Task: estimate the DFT (r2SCAN) result for a two-dimensional (2D) nanosheet of germanium telluride (+1% biaxial strain in its plane).
Answer: total energy per atom referenced to zero strain 1.124 meV/atom and average in-plane stress (tensile positive) 0.430 N/m

Task: estimate the SevenNet-l3i5 (machine-learned potential) result for NbMoN2 [P3m1] (+2.25% shear strain between [1-100] and [0001]).
Answer: total energy per atom referenced to zero strain 1.656 meV/atom and τ_shear 2.186 GPa